First-principles data

A Zr-for-Y substitution in YCuAsP [P4/nmm] (site fraction 1/8) was studied in PET-OMat-S (machine-learned potential), where its substitution energy E_sub equals 0.69 eV.